1. two-atom system of uncharged Xe and W in free space, lowest electronic state found, head-on collision, vs. center-of-mass energy: scalar-relativistic CCSD(T) (remark: not checked against measurements; lacks spin-orbit coupling, which matters here; less sure, as one determinant describes the pair poorly) r_min(E = 3 eV) 2.190 Å
2. GaN(10-10) clean surface, reaction N2H4(g) → NH2* + NH2* (dissociative adsorption; NH2 goes to the Ga atom and NH2 to the N atom) at two top atoms that surface each other across a trough (bare Ga and bare N), 1.32 nm² supercell: transition-state theory on HSE06-D3(BJ)//r²SCAN+rVV10 (remark: r2SCAN+rVV10 missed its lab check on barriers) log10 of the gas-surface reaction rate in s⁻¹ per free site at a reactant gas pressure of 1 Torr and 700 °C -1.4, log10 of the gas-surface reaction rate in s⁻¹ per free site at a reactant gas pressure of 1 Torr and 900 °C -0.7, log10 of the gas-surface reaction rate in s⁻¹ per free site at a reactant gas pressure of 1 Torr and 1100 °C -0.2, log10 k_ads→TS (k in s⁻¹) at 700 °C 0.4, log10 k_ads→TS (k in s⁻¹) at 900 °C 2.9, log10 k_ads→TS (k in s⁻¹) at 1100 °C 4.6
3. reaction Al(N(CH3)2)2Cl* → Al(N(CH3)2)Cl* + N(CH3)2* on RhAl(110): non-spin-polarized r²SCAN+rVV10//rev-vdW-DF2 in VASP (remark: the same calculation in rev-vdW-DF2 missed its lab check; these minima needn't be the lowest) forward reaction barrier relative to the local minimum directly before the TS 0.704 eV, reverse barrier from the local minimum just after the transition state 0.589 eV
4. CH3NH(a) → CH2NH(a) + H(a) on the Ir(111) facet: rev-vdW-DF2 dTS(C-H), breaking bond 1.44 Å, abs(ν_imag) at the TS, rigid slab 717 1/cm, net Bader charge of the adsorbate at the transition state -0.15 e, ΔZPE‡ (forward) -0.13 eV
5. TiO2 in the rutile structure with Al on 2 of the Ti sites and 1 O site left vacant in 8 formula units, most stable configuration found, (101)-oriented film, +2% in-plane biaxial strain, P1 symmetry, axes of the ideal rutile cell: DFT-PBEsol (remark: the same calculation in r2SCAN+rVV10 missed its lab check; the cell is polar, so this may be a frozen ferroelectric's response; r2SCAN+rVV10 missed a lab check of how strain shifts anatase's soft mode; undoped rutile TiO2 comes out much too soft) a-axis soft-mode frequency 272 1/cm, soft phonon frequency for polarization along b 244 1/cm, soft phonon frequency for polarization along c 123 1/cm, soft-mode fraction of the ionic dielectric constant along a 0.21, ratio of the soft-mode dielectric strength to the ionic permittivity along b 0.19, fractional soft-mode contribution to ε_ion along c 0.67
6. Co-doped Σ7(111) twist grain boundary in fcc Cu, areal solute density 1/1.16 nm⁻²: RPBE (remark: the same calculation in r2SCAN missed its lab check) minimum segregation energy over all sites, relative to a substitutional site in bulk Cu (negative if bound) 0.00 eV
7. non-crystalline Al2O3 with 7.2 surface OH groups per square nanometer, reaction C2H6ClOSi* + H* → C2H7ClOSi at a full inhibitor layer of dichlorodimethylsilane (bound by SiMe2Cl2 + H* → SiC2H6Cl* + HCl; 3.6 per nm²), surface cell area 1.11 nm²: transition-state theory on rev-vdW-DF2//r²SCAN+rVV10 (remark: r2SCAN+rVV10 missed its lab check on layers' densities and losses; one patch of a glass that a learned potential made; the slab has a lower form) Arrhenius Ea of the forward reaction at 250 °C 0.49 eV, log10 of the first-order rate constant of the forward reaction in s⁻¹ at 250 °C 8.0, log kb (base 10, backward reaction, s⁻¹) at 250 °C 12.3
8. alpha-quartz silica (P3_221), Ge_Si–Ge_Si center, charge 0, atom: Ge with 4 O at 1.73 to 1.74 Å, part of the defect: r²SCAN ΔSCF (remark: such values missed their lab check) Ge 2p BE shift referenced to the germanium-on-silicon defect with charge 0 -0.07 eV, initial-state Ge 2p binding-energy shift with respect to the Ge_Si defect with charge 0 -0.02 eV, final-state screening term in ΔEB(Ge 2p) relative to Ge_Si(q = 0) -0.05 eV
9. the gas-phase dissociative ionization e⁻ + GeH2F → GeH2 + F⁺ + 2 e⁻: PBE0-D3(BJ)//ωB97X-D3(BJ) (remark: not checked against measurements) reaction threshold energy from thermochemistry at 0 K 21.63 eV
10. palladium (Fm-3m), (111) coherent twin boundary, in-plane biaxial strain of +2% (positive = tensile): DFT-r2SCAN (remark: not checked against measurements) planar fault energy 89.1 mJ/m²
11. the gas-phase dissociation Ti(MeCp)Br3⁻ → TiBr3 + MeCp⁻: ωB97M-V//ωB97X-D3(BJ) (remark: not checked against measurements) fragmentation energy at 0 K 4.01 eV
12. cubic gallium arsenide, Sn_Ga: DD-RSH-CAM nearest-neighbour distance dNN of Sn (neighbour: As), charge +1 2.57 Å, distance of the Sn atom from the lattice site, charge +1 0.03 Å
13. amorphous Ga-Zn mixed oxide with a molar Ga-to-Zn ratio of 1:1, Ga atom (neighbours O at 1.77, 1.88, 1.90 and 1.92 Å; nearest metal Ga at 2.79 Å; 2.38 Å from the defect) at an O vacancy holding two H (charge +1; as two H on metals; the missing O was bonded to 2 Ga and 1 Zn; nearest metals Ga at 2.0 Å, Zn at 2.0 Å, Ga at 2.4 Å, Zn at 3.1 Å and Ga at 3.2 Å): LAK on r²SCAN geometries (remark: a learned potential made the glass; the structure isn't a minimum in HSE06; this form is never the stable one in HSE06) s-projected atomic spin population (PAW sphere) -0.001 electrons, p-projected spin density integrated over the atomic PAW sphere -0.001 electrons, d spin density integrated over the atom's PAW sphere 0.001 electrons
14. a-In-Ga-O (In:Ga = 1:2) containing an H_i defect, charge -1 (hydroxyl), O–In bond lengths 2.11 and 2.24 Å, H to next O 2.05 Å: DFT-r2SCAN (remark: a learned potential made the glass; this method's wavenumbers just missed their lab check) harmonic O–H stretch wavenumber 3534 1/cm, O-H bond length 0.976 Å, Bader charge of H 0.61 e
15. NEt3 adsorbed on Si0.5Ge0.5(100)-(2×1), with one H on each dimer atom, undissociated, 0.82 molecules/nm²: RPBE-D3//r²SCAN+rVV10 (remark: not checked against measurements; one random arrangement of the alloy) adsorbate binding energy Eb (more negative = stronger binding) -0.40 eV
16. (111) face of germanium with one chlorine atom bonded to each outermost atom, recoil ejection of Cl from the surface, primary knock-on atom Cl in the topmost position, 1 Cl–Ge bond to the slab, directed along the normal toward vacuum, 1.25 nm² cell, 0 K: RPBE on r²SCAN geometries (remark: the same calculation in r2SCAN missed its lab check on differences between elements' cohesive energies) rigid dissociation energy for loss of neutral Cl (no atoms relaxed) 3.17 eV
17. amorphous In-Ga-Zn-O (In:Ga:Zn = 10:1:1), O atom (of a hydroxyl; neighbours In at 2.07 Å (which has 6 O), In at 2.26 Å (6 O); H at 0.984 Å; 0.98 Å from the defect) at interstitial H (charge +1; as a hydroxyl; nearest metals Ga at 2.4 Å, In at 2.6 Å, In at 2.9 Å, In at 3.1 Å and In at 3.3 Å): LAK ΔSCF on r²SCAN geometries (remark: a learned potential made the glass; includes a lasting rearrangement of the glass; without the cell's charged background, about 0.2 eV higher per unit of positive charge) O 1s BE shift vs. mean O BE of the defect-free film 1.35 eV
18. reaction AlH(CH3)2* → Al(CH3)2* + H* on Al-terminated θ-CuAl2(001) precovered with 2.2 acac per nm², 1.83 nm² cell, acac: acetylacetonate: harmonic transition-state theory on optB88-vdW//rev-vdW-DF2 (remark: the same calculation in rev-vdW-DF2 missed its lab check on clean surfaces' barriers; the layer has a lower arrangement that the search missed; the surface itself rearranges; counts from the reactant's rearranged layer) log10 of the probability of reaction per impinging gas molecule at 300 °C, provided the layer does not block it 0.0
19. cation-codoped polar orthorhombic HfO2 containing Y (6.25% of cation sites) and Nb (6.25% of cation sites), (001) film, 0% biaxial strain, Hf28Y2Nb2O64 SQS cell, single domain, axis 1 = long axis, axis 3 ∥ P (fluorite reference): DFT (LDA) (remark: not checked against measurements) effective d33 of a film clamped by its substrate, along the film normal -3.90 pm/V
20. the gas-phase ion-pair formation e⁻ + GaCl2(NMe3) → GaCl(NMe3)⁺ + Cl⁻ + e⁻: ωB97M-V//ωB97X-D3(BJ) (remark: not checked against measurements) reaction threshold energy from thermochemistry at 0 K 6.75 eV
21. bulk HfF4 crystal (C2/c), etch reaction HfF4(s) + HCOOH(g) → HfF3(HCOO)(g) + HF(g): RPBE//r²SCAN+rVV10 (remark: only r2SCAN+rVV10 has a lab check's verdict) overall reaction energy per atom removed 0.89 eV
22. Si-doped polar orthorhombic (Pca2_1) ZrO2 with Si on 6.25% of cation sites, the dopants filling adjacent cation planes normal to the polar phase's c axis in turn, zero external stress, Zr30Si2O64 periodic cell, one domain, index 1 for the long axis and 3 for the polar axis, pointing along P relative to fluorite: DFT-r2SCAN (remark: not checked against measurements) piezoelectric coefficient e33 -1.48 C/m², piezoelectric coefficient e31 -1.89 C/m², piezoelectric coefficient e32 -2.06 C/m², piezoelectric coefficient e15 -0.31 C/m², piezoelectric coefficient e24 0.73 C/m²
23. short-circuited TiN(111)/Hf0.5Zr0.5O2(001)/TiN(111) capacitor with a polar Pca2_1 film and Ti-terminated electrodes, 8 cation planes thick, ordered alloy, rock-salt TiN strained to fit the film, abrupt single-domain model, polarization counted from cubic fluorite, with 1/2 N added for each outermost cation at its top interface, polarized away from the top interface, planes counted from the interface that the polarization points away from: r²SCAN+rVV10 (remark: not checked against measurements; the film became distorted at an interface) DOS at the Fermi level in cation layer 7 0.054 per eV per cation, DOS at the Fermi level in cation layer 8 0.34 per eV per cation
24. 4H-silicon carbide (P6_3mc), Cr_Si, k configuration on the Si sublattice, M(q = -1) = 3 μ_B, M(q = -2) = 4 μ_B: DFT-HSE06 (remark: such energies were too low in their lab check) vertical photoionisation energy for electron release from charge state -2 0.47 eV, vertical emission energy for radiative hole capture at charge state -2 2.67 eV